{"compound": "Zr₂WMoS₈", "space_group": "Pm, #6", "system": "neutral S-site vacancy (V_S) (site 2 of 8), vs. pure elements, 24 atoms/cell", "method": "PET-OMat-S (machine-learned potential)", "remark": "doubtful: it includes the strain energy of another functional's geometry", "ΔE_f [eV]": 2.42}
{"compound": "RuPt8", "space_group": "I4/mmm", "system": "(110) surface, 5.9 Å film", "method": "PBEsol", "density of states N(E) averaged over approximately E_F ± 0.2 eV [states/eV per atom]": 1.634}
{"compound": "LaRh6Ge3As", "space_group": "P-6m2", "system": "Al substituting for Ge, 1 in 9", "method": "r²SCAN+rVV10+SOC", "density of states N(E) averaged over approximately E_F ± 0.4 eV [states/eV per atom]": 0.373}
{"compound": "HfTiV₂N₄(112̄0) surface", "space_group": "R3m, #160", "system": "slab thickness = 4.5 Å", "method": "r2SCAN", "mean distance to the closest neighbouring atom [Å]": 1.980, "geometric slab thickness excluding atomic radii [Å]": 3.195, "shortest interatomic distance [Å]": 1.871}